* ZrO2:Er (Pca2₁, 6.25% cation-site substitution, 1.56% of O sites vacant for charge balance), (111) film at -2% biaxial strain, one quasi-random Zr30Er2O63 cell, uniform polarization reversal through the tetragonal structure: r2SCAN+rVV10 mean travel of the anions relative to the cations 0.547 Å, effective charge of an anion over its travel -1.98 e
* AlN (wurtzite), Mg content 16.7% and Hf content 16.7% of cation sites, (0001) film at -2% biaxial strain, one quasi-random Al32Mg8Hf8N48 cell, uniform polarization reversal through the layered hexagonal structure: r2SCAN+rVV10 mean travel of the anions relative to the cations 1.218 Å, effective charge of an anion over its travel -2.94 e